DFT results

crystal; space group; system; theory; remark; result
beta-trisilicon tetranitride; No. 176; N(6h) site; r²SCAN; -; "distance between N and its 3 nearest Si neighbours 1.74 Å; k_stretch(N–Si) for the 3 nearest Si atoms 15.7 eV/Å²"
elemental silicon; -; N interstitial (N_i), in the q = +1 charge state; GGA-PBEsol; from a small supercell, whose images affect the defect strongly; "shortest N–Si interatomic distance 1.71 Å; distance from N to each of its 2nd to 3rd closest Si neighbors 1.78 Å"